Simulation summary

Within r2SCAN meta-GGA, the (001) BaSc$_{2}$(SeO$_{3}$)$_{4}$ surface [P$\bar{1}$] (terminated by half a plane of BaSc over 2 O) is found to have an outer atoms move out from slab middle (Ba) of -0.57 Å and an outer atoms move out from slab middle (Sc) of -1.32 Å.
chalcopyrite CuGaS$_{2}$ was studied in r²SCAN with HSE06 band edges, where its p type limit above valence band equals -0.31 eV and its n type limit below conduction band equals 0.72 eV.
A V$_{F}$ center in Nb$_{2}$OF$_{8}$ [P2/c] (on the 4g position, fractional coordinates 0.46, 0.1, 0.08) was studied in HSE06 hybrid DFT, where its transition level above valence band (+1/0) equals 4.71 eV and its transition level below conduction band (+1/0) equals 1.67 eV.
Within r2SCAN meta-GGA, a random alloy of Gd3Nb0.5Sb0.5O7 [Cmcm] (remark: The cell didn't keep the structure that is given, since the atoms of one kind of site moved 0.18 Å together, so its values are those of a distorted form) is found to have a mean lengths of the given structures bonds (Nb–O) of 1.99 Å and a mean lengths of the given structures bonds (Sb–O) of 1.98 Å.
Within r²SCAN with HSE06 band edges, a S$_{Ge}$ center in GeS$_{2}$ [I$\bar{4}$2d] is found to have a zero phonon line (hole capture at charge -1) of 2.16 eV, a relaxation energy (hole capture at charge -1) of 0.85 eV, a mean phonon energy (hole capture at charge -1) of 21 meV, a lower bound on the Huang Rhys factor (hole capture at charge -1) of 40.7, a classical barrier to nonradiative capture (hole capture at charge -1) of 0.51 eV and an emission peak if radiative (hole capture at charge -1) of 1.32 eV.
Within r2SCAN meta-GGA, the (010) V$_{3}$GeC surface [Cmcm] (terminated by Ge over 2 V) is found to have a surface energy of 2.43 J/m2.
Within r2SCAN meta-GGA, V$_{In}$-mediated Sc$_{In}$ diffusion in InP (zinc-blende, 3- charge state) (remark: this method missed its lab check) is found to have a migration barrier (in all three dimensions) of 1.61 eV.
The (Nb$_{Hf}$–C$_{O}$) defect complex in monoclinic HfO$_{2}$ was studied in HSE06 hybrid DFT (remark: C_O–Nb_Hf(+5) may not be converged), where its metastable transition level above valence band (+6/+5) equals 1.24 eV and its metastable transition level below conduction band (+6/+5) equals 4.44 eV.
Cr on Cu's site in wurtzite-stannite Cu2HgGeS4 [Pmn21] was studied in r²SCAN with HSE06 band edges, where its transition level above valence band (+1/0) equals 0.94 eV and its transition level below conduction band (+1/0) equals 0.25 eV.
Within r²SCAN with HSE06 band edges, a Fe$_{Be}$ center in orthorhombic BeSiN$_{2}$ is found to have a transition level above valence band (-1/-2) of 5.94 eV and a transition level below conduction band (-1/-2) of 0.56 eV.
GeAsS [Pnna] was studied in r²SCAN+rVV10 with HSE06 band edges, where its n type limit below conduction band equals 0.22 eV.
the (101) ordered Zr$_{2}$Ge$_{0.5}$Si$_{0.5}$ surface [P4/mcc] (terminated by 2 Zr over GeSi) was studied in r2SCAN meta-GGA, where its work function equals 3.32 eV.
the (101) Cu$_{2}$GaAlTe$_{4}$ surface [I$\bar{4}$2m] (terminated by half a plane of Ga over Te) was studied in r²SCAN+rVV10, where its work function equals 5.18 eV.
Within r²SCAN+rVV10 with HSE06 band edges, a V$_{Cd}$ center in ordered Mg$_{0.25}$Cd$_{0.75}$Te [Amm2] (site 2a: 0 0 0.5) (remark: further charges may be stable) is found to have an emission width at 300 K (electron capture at charge -1) of 0.31 eV.
the (001) ErPdSn surface [Pnma] (terminated by Er over PdSn) was studied in r2SCAN meta-GGA, where its work function equals 3.32 eV.
Mg on Al's site in Ruddlesden-Popper SrLa2Al2O7 [I4/mmm] was studied in r²SCAN with HSE06 band edges (remark: further charges may be stable), where its unpaired electrons (charge 0) equals 1 and its unpaired electrons (charge -1) equals 0.00.
Within r2SCAN meta-GGA, the (V$_{O}$–C$_{O}$) defect complex in m-ZrO$_{2}$ is found to have a lowest energy found relative to the nearest pair (charge 0, 3.6 Å apart) of 0.99 eV, a lowest energy found relative to the nearest pair (charge 0, 4.04 Å apart) of 0.58 eV, a lowest energy found relative to the nearest pair (charge 0, 4.05 Å apart) of 0.87 eV, a lowest energy found relative to the nearest pair (charge 0, 4.2 Å apart) of 0.87 eV, a lowest energy found relative to the nearest pair (charge 0, 4.3 Å apart) of 0.54 eV and a lowest energy found relative to the nearest pair (charge 0, 4.64 Å apart) of 0.98 eV.
Se on P's site in NaP [P212121] (site 4a at 0.15 0.18 0.12) was studied in r²SCAN with HSE06 band edges, where its transition level above valence band (-2/-3) equals 1.49 eV and its transition level below conduction band (-2/-3) equals 0.06 eV.
Within HSE06 hybrid DFT, a Ge$_{i}$ center in argutite (GeO$_{2}$) (remark: further charges may be stable) is found to have a transition level above valence band (+4/+2) of 2.35 eV, a transition level below conduction band (+4/+2) of 1.41 eV, a transition level above valence band (+2/+1) of 3.67 eV, a transition level below conduction band (+2/+1) of 0.09 eV, a transition level above valence band (+1/0) of 3.74 eV and a transition level below conduction band (+1/0) of 0.02 eV.
Cu6Fe2SnS8 [P-4m2] was studied in r2SCAN meta-GGA, where its nearest neighbours (Cu–S) equals 2.26 Å, its nearest neighbours (Fe–S) equals 2.27 Å and its nearest neighbours (Sn–S) equals 2.43 Å.
Within r²SCAN+rVV10, a random alloy of MgSe0.378S0.622 [F-43m] is found to have a mixing energy of 5.4 meV/atom, an interaction parameter of 0.046 eV per shared site, a density of 2.59 g/cm³ and a volume above Vegard's law of -0.1 %.
The (20-1) surface of Gd2AlGe2 [C2/c] (ending in Gd over Ge) was studied in r2SCAN meta-GGA, where its surface energy equals 0.96 J/m2.
A V$_{Mg}$ center in B3 MgTe was studied in r²SCAN+rVV10 with HSE06 band edges, where its unpaired electrons (charge -1) equals 1 and its unpaired electrons (charge -2) equals 0.00.
A self-trapped electron in Li$_{3}$P$_{7}$ [P2$_{1}$2$_{1}$2$_{1}$] was studied in r2SCAN meta-GGA, where its trapping energy equals 0.13 eV, its level below conduction band equals 1.24 eV and its distortion energy equals 1.11 eV.